Calculated properties

HSE06 hybrid DFT run on V_O+2H near the interface of a-SiO₂ on a-InGaZnO₄ (model 2), 5.7 Å from interface 2 on the amorphous SiO₂ side (remark: one site in one model; includes a wider rearrangement of the stack; the passivant doesn't stay bonded at the defect; an unsure charge correction; its depth differs with its charge; not checked against measurements) finished: passivation reaction energy at the midgap Fermi level of amorphous InGaZnO₄, chemical potential set by H₂ molecules (negative if exothermic) = -1.48 eV
HSE06 hybrid DFT run on V_As + H near the Al₂O₃/In₀.₅Ga₀.₅As(001) interface with cation termination, interface 1 (cation-terminated upper (001) face of In₀.₅Ga₀.₅As under Al₂O₃), 7.9 Å into In₀.₅Ga₀.₅As (remark: one site in one model; not checked against measurements) finished: passivation energy ΔE_pass w.r.t. molecular H₂ at EF − E_VBM = Eg/2 in In₀.₅Ga₀.₅As (< 0 if exothermic) = -0.06 eV